Simulation summary

Task: estimate the r2SCAN result for Ca3Ge4Y3 (Amm2).
Answer: resistivity times mean free path along worst axis 111 ×10⁻¹⁶ Ω m²

Q: What does r2SCAN give for IrPd3Sb4Sr2 (P-4m2)?
A: The resistivity times mean free path along worst axis is 100 ×10⁻¹⁶ Ω m².

Task: estimate the r2SCAN result for K2UZrS4 (P2/m).
Answer: resistivity times mean free path along worst axis 108 ×10⁻¹⁶ Ω m²

Task: estimate the r2SCAN result for Ta2Se3 (P21/m).
Answer: resistivity times mean free path along worst axis 83.0 ×10⁻¹⁶ Ω m²

Q: What does r2SCAN give for MgRh4B4 (P42/nmc)?
A: The resistivity times mean free path along worst axis is 19.0 ×10⁻¹⁶ Ω m².

Task: estimate the r2SCAN result for Zr2Ni (C2/m).
Answer: resistivity times mean free path along worst axis 20.2 ×10⁻¹⁶ Ω m²

Q: What does r²SCAN+rVV10 give for Bi4La8SbTe3 (R-3m)?
A: The resistivity times mean free path along worst axis is 27.0 ×10⁻¹⁶ Ω m².

Q: What does r2SCAN give for Sc3HfNi4 (I4/mmm)?
A: The resistivity times mean free path along worst axis is 9.35 ×10⁻¹⁶ Ω m².

Q: What does r2SCAN give for B2CTh (R-3m)?
A: The resistivity times mean free path along worst axis is 28.6 ×10⁻¹⁶ Ω m².

Task: estimate the r2SCAN result for AgLaMgPd (R3m).
Answer: resistivity times mean free path along worst axis 28.8 ×10⁻¹⁶ Ω m²

Q: What does r2SCAN give for AsB2Ca3Pt9 (P-3m1)?
A: The resistivity times mean free path along worst axis is 25.4 ×10⁻¹⁶ Ω m².

Task: estimate the r2SCAN result for Al2GaPt8 (Immm).
Answer: resistivity times mean free path along worst axis 17.8 ×10⁻¹⁶ Ω m²

Task: estimate the r²SCAN+rVV10 result for As2STe3Y6 (C2/m).
Answer: resistivity times mean free path along worst axis 53.2 ×10⁻¹⁶ Ω m²

Q: What does r2SCAN give for AuCuInRh (Pmmm)?
A: The resistivity times mean free path along worst axis is 32.8 ×10⁻¹⁶ Ω m².

Q: What does r2SCAN give for TiTaCuAu (P4mm)?
A: The resistivity times mean free path along worst axis is 79.3 ×10⁻¹⁶ Ω m².

Task: estimate the r2SCAN result for CaCuGe2Rh (I-4m2).
Answer: resistivity times mean free path along worst axis 12.8 ×10⁻¹⁶ Ω m²

Task: estimate the r2SCAN result for AuCa2Ga3Zn4 (P-4m2).
Answer: resistivity times mean free path along worst axis 16.7 ×10⁻¹⁶ Ω m²

Q: What does r2SCAN give for GaMg15 (P-6m2)?
A: The resistivity times mean free path along worst axis is 14.1 ×10⁻¹⁶ Ω m².

Task: estimate the r2SCAN result for Pt2Sc (Pnma).
Answer: resistivity times mean free path along worst axis 21.9 ×10⁻¹⁶ Ω m²

Task: estimate the r2SCAN result for Y3GeSe2 (Immm).
Answer: resistivity times mean free path along worst axis 26.9 ×10⁻¹⁶ Ω m²

Q: What does r2SCAN give for Ca2NiIr3Sn4 (P-4m2)?
A: The resistivity times mean free path along worst axis is 34.5 ×10⁻¹⁶ Ω m² and the spin polarisation of current is 15 %.

Task: estimate the r²SCAN+rVV10 result for La6Sb5Se (C2/m).
Answer: resistivity times mean free path along worst axis 47.3 ×10⁻¹⁶ Ω m²

Task: estimate the r2SCAN result for Al2Zn3 (Fddd).
Answer: resistivity times mean free path along worst axis 15.1 ×10⁻¹⁶ Ω m²

Task: estimate the r2SCAN result for CrRh3 (P6_3/mmc).
Answer: resistivity times mean free path along worst axis 11.1 ×10⁻¹⁶ Ω m²